DFT results

amorphous InGaZnO4 (cooled at 3 K/ps), In atom (neighbours O at 2.10, 2.10, 2.21 and 2.21 Å; H at 1.85 Å; nearest metal Ga at 3.18 Å; 1.85 Å from the defect) at an O vacancy holding one H (charge +1; as H on metal; the missing O was bonded to 3 Ga; nearest metals Ga at 1.6 Å, Ga at 2.1 Å, Ga at 2.7 Å, Ga at 2.8 Å and In at 3.3 Å) by LAK on r2SCAN geometries (remark: such values missed their lab check, which had only other elements; a learned potential made the glass; includes a lasting rearrangement of the glass) → indium-115 quadrupolar coupling C_Q -182 MHz, electric field gradient asymmetry parameter 0.80
La replacing Hf in the TaC(001)/m-HfO₂(001)/TaC(001) MIM stack, 7-fold O-coordinated site in m-HfO₂, 8.4 Å from the electrode's outermost plane at interface 1, 7.5×10¹³ cm⁻² by LAK (remark: one site in one model) → defect charge q for the Fermi level at that of the electrode -1 e, Bader electrons gained by the electrode from the defect -0.37, lanthanum Bader charge 2.17 e
amorphous Si3N4 with 4.3 NH2 and 4.3 NH per nm², carrying the product of Mo(PhEt)2 → Mo(PhEt)* + PhEt, H2 adsorbed, A = 1.16 nm², P = 10 Pa by transition-state theory on rev-vdW-DF2//r2SCAN+rVV10 (remark: not checked against measurements; one patch of a glass that a learned potential made; the precursor's own reaction is doubtful; the slab has a lower form) → common logarithm of the fraction of sites occupied by the intact molecule at equilibrium at 250 °C, disregarding reactions -7.8
gaseous GeMe2(O2CH), name: (formato)dimethylgermanium by ωB97M-V//ωB97X-D3(BJ) (remark: not checked against measurements) → adiabatic electron affinity (AEA) for forming the rearranged anion 2.12 eV
homogeneous gas-phase protolytic reaction between MoF₅ and HCl producing MoClF₄ and HF by ωB97M-V//ωB97X-D3(BJ) → Eckart κ(T) for the highest transition state at T = 100 °C 1.4, Eckart κ(T) for the highest transition state at T = 200 °C 1.3, Eckart κ(T) for the highest transition state at T = 300 °C 1.2, Eckart κ(T) for the highest transition state at T = 400 °C 1.2
gas-phase reaction RhCp(C2Me2)(CO) → RhCp(CO) + butyne, C2Me2: 2-butyne, butyne: 2-butyne by r2SCAN-D4//PBE0-D3(BJ) (remark: not checked against measurements; the program warned about an electronic state; a ground state's spin is unsure) → BDE at 298 K 197.0 kJ/mol
gas-phase reaction Ca(OH)2 → Ca(OH) + OH by ωB97M-V//PBE0-D3(BJ) (remark: not checked against measurements) → BDE at 298 K 460.7 kJ/mol, ΔrG (298 K, 1 bar) 420 kJ/mol, ΔrG (500 K, 1 bar) 390 kJ/mol, ΔrG (700 K, 1 bar) 360 kJ/mol
RhSi in P213, off-center O on Rh's site by RPBE (remark: not checked against measurements) → formation energy above that of the most favorable O site, at the Rh-rich extreme where the formation energy of a native defect falls to zero 1.42 eV, formation energy above that of the most favorable O site, at the Si-rich extreme where the formation energy of a native defect falls to zero 0.00 eV, formation energy relative to the most stable O site, at the midpoint of the chemical potential range 0.00 eV
BaMg₂Si₂ in I4/mmm by r²SCAN → length of lattice vector a 4.654 angstrom, unit-cell parameter c 11.011 angstrom [lab value: a = 4.65, c = 11.09 Å (ThCr2Si2 type)]
atomic O adsorbed on α-quartz SiO2(0001) with 9.7 geminal silanols per nm², coverage 0.70 per nm² by RPA+rSE@PBEsol//r2SCAN+rVV10 (remark: not checked against measurements; at best metastable, as a reacted form is lower in r2SCAN+rVV10; a bond of the surface opens) → energy of adsorption, negative when adsorption is favorable -1.02 eV
wurtzite Al0.75Sc0.25N with La on 2.08% of the cation sites, stress-free, one quasi-random Al35Sc12LaN48 cell by r²SCAN → ε⊥(0) relative to c at fixed strain 9.54, clamped static relative permittivity along the c axis 12.58
amorphous oxide of In and Zn in the atomic ratio 1:3, Zn atom (with a share of the trapped electrons; neighbours O at 1.95, 1.98 and 2.10 Å; nearest metal Zn at 2.51 Å; 1.63 Å from the defect) at an O vacancy (charge 0; the missing O was bonded to 2 In and 2 Zn; nearest metals Zn at 1.6 Å, In at 2.0 Å, Zn at 2.2 Å, In at 2.6 Å and Zn at 2.7 Å) by LAK ΔSCF on r2SCAN geometries (remark: not checked against measurements; a learned potential made the glass; it may ionize in a larger cell) → ΔEB(Zn 2p) with respect to the pristine-film Zn average -0.28 eV
polar orthorhombic (Pca21) ZrO2 with Al on 6.25% of the cation sites and compensating vacancies on 1.56% of the O sites, (111) film at 0% biaxial strain, one quasi-random Zr30Al2O63 cell, uniform polarization reversal with oxygen crossing the cation planes, through Pbcm by r2SCAN+rVV10 → V‡ per cation site 33.01 Å^3, calculated electronic band gap (at the transition state) 3.8 eV
bare W(110) surface, butyl(dimethylamino)dimethylsilane adsorbed, A = 1.13 nm², P = 10 Pa by transition-state theory on r2SCAN+rVV10 (remark: crowded by its periodic images) → common logarithm of the fraction of sites occupied by the intact molecule at equilibrium at 250 °C, disregarding reactions -0.1
Ir(111) surface carrying 1.3 adsorbed nitrogen atoms per nm², with no termination before adsorption, reaction N(g) → N(surface), surface area of 0.76 nm² per cell by RPBE//r2SCAN+rVV10 (remark: r2SCAN+rVV10 missed its lab check) → ΔEr averaged over coverage from 0 to this value -4.90 eV
SiMeCl3 adsorbed on bare TiN(100), coverage 0.86 per nm², intact by r2SCAN+rVV10 (remark: at best metastable, as a reacted form is lower in r2SCAN+rVV10) → min. d(Cl–Ti), adsorbate Cl to surface Ti 2.52 angstrom, min. d(Si–N), adsorbate Si to surface N 1.72 angstrom, largest-magnitude change in Si-Cl bond length on adsorption (signed) 0.306 angstrom, largest-magnitude change in Si-C bond length on adsorption (signed) 0.042 angstrom, largest-magnitude change in C-H bond length on adsorption (signed) 0.002 angstrom